Within LDA, AgCu (P4/mmm) (-3% uniaxial strain along [001]) is found to have a near-Fermi-level density of states (DOS, window half-width ≈ 0.2 eV) of 0.284 states/eV per atom and a mean carrier speed at the Fermi energy of 10.34 10⁵ m/s.
Within PBE, Mo1 N2 Ta1 (Pmm2, #25) (remark: without LO-TO splitting) is found to have a highest-frequency Γ mode without LO–TO splitting of 600 cm⁻¹.
Within MACE-MPA-0 (machine-learned potential), Ni3 Pd1 (R-3m, #166) (remark: without LO-TO splitting) is found to have a highest-frequency Γ mode without LO–TO splitting of 272 cm⁻¹.
Lu1 O3 Sc1 (P3m1, #156) was studied in PBEsol, where its harmonic mean of the directional hole effective masses equals 0.843 m₀.
Within rVV10, SnTiS2Se2 (P3m1) (-1% biaxial strain in the (0001) plane) (remark: doubtful: the gap is so narrow that the bands may be crossed or inverted) is found to have a calculated minimum direct energy gap of 0.260 eV.
Al4 S1 Se3 (P3m1, #156) (+3% biaxial strain in the (0001) plane, other dimensions held) was studied in r²SCAN, where its harmonic mean of the directional hole effective masses equals 0.519 m₀.
A freestanding sheet of Pt1 S4 Zr1 (+2% uniaxial strain in its plane, at right angles to a shortest lattice vector, other dimensions held) was studied in PBEsol, where its lowest ω_opt(Γ) (< 0 if imaginary) equals -131.9 cm⁻¹.
Br1 Ca1 Cs1 I2 (Pmmm, #47) (-2% biaxial strain in the (001) plane) was studied in PBEsol, where its ΔE vs. the undeformed cell equals 4.319 meV/atom and its mean in-plane normal stress in the tension-positive convention equals -0.852 GPa.
MgCdSn2O6 (R3) was studied in PBEsol, where its harmonic mean of the directional hole effective masses equals 2.184 m₀.
Ag4 Cr3 Mn3 O12 (F222, #22) was studied in PBE+U, where its formation enthalpy equals -1.42 eV/atom.
Within PBE+D3(BJ), TiSe2 (Pa-3) (at 2 GPa) is found to have a near-Fermi-level density of states (DOS, window half-width ≈ 0.4 eV) of 0.734 states/eV per atom and a ΔH relative to the 1T polytype of 287.2 meV/atom.
Within PBEsol, O10 Ta3 V1 (Pm, #6) (at 8 GPa) is found to have a first-shell O bond distance (max.) of 2.146 Å and a ΔV/V_0 of -4.190 %.